Compound	Case	Theory	Remark	Result
Zr on free-standing graphene with an N_4 divacancy (N substituting rim carbons)	at its final position after adsorption	r2SCAN+rVV10	this method missed its lab check	out-of-plane distance from the center plane of the sheet 0.92 Å
lone zinc adatom on suspended monolayer 1H-MoS$_2$ with a molybdenum monovacancy	at its final position after adsorption	r2SCAN+rVV10	this method missed its lab check	out-of-plane distance from the center plane of the sheet 0.01 Å
one W atom on free-standing graphene with a six-atom hole (one ring) whose 6 rim atoms each carry one F	where it lands	r2SCAN+rVV10	this method missed its lab check	out-of-plane distance from the center plane of the sheet 0.98 Å
one Al atom on defect-free freestanding single-layer 1T-TiS$_2$	at the site of strongest binding	r2SCAN+rVV10	-	out-of-plane distance from the center plane of the sheet 1.17 Å; Bader partial charge of aluminum 2.35 e; Hirshfeld moment on Al 0.01 Bohr magnetons; total spin moment M$_{tot}$ 2.96 Bohr magnetons; nearest-neighbour Al–S distance 2.15 Å; nearest-neighbour Al–Ti distance 2.77 Å
one Cu atom on free-standing graphene with a divacancy whose 4 rim atoms are replaced by O	at the transition state for passing through	r2SCAN+rVV10	-	out-of-plane distance from the center plane of the sheet 2.15 Å; Bader partial charge of copper 0.09 e; Hirshfeld moment on Cu 0.85 Bohr magnetons; total spin moment M$_{tot}$ 1 Bohr magnetons; nearest-neighbour Cu–O distance 2.27 Å; nearest-neighbour Cu–C distance 2.56 Å
Al adatom on freestanding pristine 1H-WSe$_2$ monolayer, biaxially stretched by 4%	at the saddle point for penetration through the sheet	r2SCAN+rVV10	-	out-of-plane distance from the center plane of the sheet 1.83 Å; Bader partial charge of aluminum 2.01 e; Hirshfeld moment on Al 0.10 Bohr magnetons; total spin moment M$_{tot}$ 1 Bohr magnetons; nearest-neighbour Al–Se distance 2.23 Å; nearest-neighbour Al–W distance 2.40 Å
one Re atom on free-standing graphene with a 21.8° tilt boundary of pentagons and heptagons	at the transition state for passing through	r2SCAN+rVV10	-	out-of-plane distance from the center plane of the sheet 0.24 Å; Bader partial charge of rhenium 1.35 e; Hirshfeld moment on Re 0.00 Bohr magnetons; total spin moment M$_{tot}$ 0 Bohr magnetons; nearest-neighbour Re–C distance 1.89 Å; deformation energy, E$_{def}$, of the 2D sheet 11.04 eV
one In atom on free-standing monolayer 1T-PtSe2 with two Se vacancies, one in each face and as close as they can be	at the transition state for passing through	r2SCAN+rVV10	-	out-of-plane distance from the center plane of the sheet 0.00 Å; Bader partial charge of indium 0.98 e; Hirshfeld moment on In 0.01 Bohr magnetons; total spin moment M$_{tot}$ 1 Bohr magnetons; nearest-neighbour In–Pt distance 2.47 Å; deformation energy, E$_{def}$, of the 2D sheet 2.13 eV
one In atom on free-standing monolayer 1T-HfSe2 with two Se vacancies, one in each face and as close as they can be	where it lands	r2SCAN+rVV10	this method missed its lab check	out-of-plane distance from the center plane of the sheet 2.63 Å
isolated Co atom on suspended defect-free graphene, strained 4% biaxially in tension	at its final position after adsorption	r2SCAN+rVV10	this method missed its lab check	out-of-plane distance from the center plane of the sheet 1.45 Å
one Ag atom on suspended single-layer h-BN with a double vacancy	at its final position after adsorption	r2SCAN+rVV10	this method missed its lab check	out-of-plane distance from the center plane of the sheet 0.58 Å
Re single atom on pristine 1H-phase MoTe$_2$ monolayer, free-standing	at the saddle point for penetration through the sheet	r2SCAN+rVV10	-	out-of-plane distance from the center plane of the sheet 2.64 Å; Bader partial charge of rhenium 0.01 e; Hirshfeld moment on Re 2.00 Bohr magnetons; total spin moment M$_{tot}$ 3 Bohr magnetons; nearest-neighbour Re–Te distance 2.51 Å; nearest-neighbour Re–Mo distance 2.64 Å
one V atom on free-standing monolayer 1T-HfSe2 with two Se vacancies, one in each face and as close as they can be	at its deepest site	r2SCAN+rVV10	-	out-of-plane distance from the center plane of the sheet 1.59 Å; Bader partial charge of vanadium 0.13 e; nearest-neighbour V–Se distance 2.51 Å; nearest-neighbour V–Hf distance 2.76 Å
single Pt atom on free-standing 1H-MoS$_2$ monolayer with a double O_S substitution at one S column	at its final position after adsorption	r2SCAN+rVV10	this method missed its lab check	out-of-plane distance from the center plane of the sheet 2.77 Å
single Ni adatom on suspended graphene with a tetravacancy made by removing one C atom and its three neighbours, each of its 6 edge atoms terminated by one H	at its final position after adsorption	r2SCAN+rVV10	this method missed its lab check	out-of-plane distance from the center plane of the sheet 0.44 Å
one titanium atom on free-standing monolayer 1H-MoSe$_2$ with a vacancy of one molybdenum and all its six selenium neighbours	at its final position after adsorption	r2SCAN+rVV10	this method missed its lab check	out-of-plane distance from the center plane of the sheet 0.71 Å
lone V atom on a substrate-free pristine GaS single layer	at the site of strongest binding	r2SCAN+rVV10	-	out-of-plane distance from the center plane of the sheet 0.00 Å; Bader partial charge of vanadium 0.69 e; Hirshfeld moment on V 2.89 Bohr magnetons; total spin moment M$_{tot}$ 5 Bohr magnetons; nearest-neighbour V–S distance 2.39 Å; nearest-neighbour V–Ga distance 2.56 Å
single Rh atom on unsupported monolayer hexagonal BN with one B vacancy at 6% equibiaxial tensile strain	at the saddle point for penetration through the sheet	r2SCAN+rVV10	-	out-of-plane distance from the center plane of the sheet 0.00 Å; Bader partial charge of rhodium 0.85 e; Hirshfeld moment on Rh 0.00 Bohr magnetons; total spin moment M$_{tot}$ 0 Bohr magnetons; nearest-neighbour Rh–N distance 1.87 Å; deformation energy, E$_{def}$, of the 2D sheet 0.27 eV
single Ne atom on free-standing nanoporous graphene (one hexagon of six C atoms removed, 6 pore-edge atoms substituted by N)	at the transition state for permeation	r2SCAN+rVV10	-	vertical distance from the central plane of the sheet 0.00 Å; lateral separation from the defect centre 0.00 Å; AIM atomic charge q(Ne) -0.03 e; distance from the guest Ne to the nearest N atom in the sheet 2.84 Å; pore widening, taken as the average in-plane shift of the nearest atoms away from the guest 0.00 Å; maximum displacement d$_{max}$ of any atom in the sheet 0.01 Å
one Zr atom on free-standing monolayer 1H-TaS2 with one Ta vacancy	where it lands	rev-vdW-DF2	the same calculation in r2SCAN+rVV10 missed its lab check	out-of-plane distance from the center plane of the sheet 2.53 Å
lone Ir atom on a substrate-free pristine GaS single layer	at its final position after adsorption	r2SCAN+rVV10	this method missed its lab check	out-of-plane distance from the center plane of the sheet 2.86 Å
one V atom on free-standing monolayer 1H-WS2 with a vacancy of one W and all its six S neighbours	where it lands	r2SCAN+rVV10	this method missed its lab check	out-of-plane distance from the center plane of the sheet 0.00 Å
single yttrium atom on free-standing graphene with a divacancy whose 4 rim carbons each carry one H	at its final position after adsorption	r2SCAN+rVV10	this method missed its lab check	out-of-plane distance from the center plane of the sheet 1.32 Å
one Pd atom on free-standing 1L 1H-MoS$_2$ with a 21.8°-misoriented 5-7 tilt boundary with S-S bonds	at the site of strongest binding	r2SCAN+rVV10	-	out-of-plane distance from the center plane of the sheet 0.00 Å; Bader partial charge of palladium 0.07 e; Hirshfeld moment on Pd 0.00 Bohr magnetons; total spin moment M$_{tot}$ 0 Bohr magnetons; nearest-neighbour Pd–S distance 2.28 Å; nearest-neighbour Pd–Mo distance 2.69 Å